compound & case & method & remark & result \\
\hline
free-standing (011) slab of polar orthorhombic (Pca21) ZrO$_{2}$ with 8 cation layers & polar axis c, with 3 H2O taken up on each face and 1 × (H⁺ taken off on the positive face and H⁺ added on the negative face) per 38 Å² cell & r2SCAN+rVV10 & not checked against measurements & effective coordination number (ECoN) of cation layer 1 from the positive polar face 6.3; effective coordination number (ECoN) of cation layer 2 from the positive polar face 6.9; effective coordination number (ECoN) of cation layer 3 from the positive polar face 6.8; effective coordination number (ECoN) of cation layer 4 from the positive polar face 6.7; effective coordination number (ECoN) of cation layer 5 from the positive polar face 6.7; effective coordination number (ECoN) of cation layer 6 from the positive polar face 6.7 \\
unsupported 4-cation-layer HfO$_{2}$ (100) slab cleaved from the monoclinic P21/c phase & bare & r2SCAN+rVV10 & not checked against measurements & CN_eff (cation layer 1 from the surface, two-face average) 5.3; CN_eff (cation layer 2 from the surface, two-face average) 6.7 \\